{"compound": "the reaction CH3C(CH3)CHC(CH3)CH3* → Hdmpd* + H* on Ru(10-15)", "system": "Hdmpd: 2,4-dimethyl-1,3-pentadiene", "method": "harmonic transition-state theory on r2SCAN+rVV10//rev-vdW-DF2", "remark": "the same calculation in rev-vdW-DF2 missed its lab check on barriers", "log₁₀ of the forward rate constant kf (s⁻¹) at 200 °C": 12.9, "log₁₀ of the forward rate constant kf (s⁻¹) at 300 °C": 12.8, "log₁₀ of the forward rate constant kf (s⁻¹) at 400 °C": 12.8, "lg(k_rev/s⁻¹) at 300 °C, site-normalised, unit coverages": 5.3}
{"compound": "elementary step cyclo[CH2CH2CH2CHCH]* → cyclo[CH2CH2CHCHCH]* + H* on the Mo(321) surface", "method": "harmonic transition-state theory on RPBE//rev-vdW-DF2", "log₁₀ of the forward rate constant kf (s⁻¹) at 200 °C": 5.6, "log₁₀ of the forward rate constant kf (s⁻¹) at 300 °C": 6.7, "log₁₀ of the forward rate constant kf (s⁻¹) at 400 °C": 7.5, "lg(k_rev/s⁻¹) at 300 °C, site-normalised, unit coverages": 0.9, "log10 of the reactive uptake coefficient per gas-surface collision at T = 300 °C": -3.5}